First-principles data

| compound | space group | theory | heat of formation [eV per atom] |
|---|---|---|---|
| O6 Pb2 Ti1 Zr1 | No. 123 | rSCAN | -2.64 |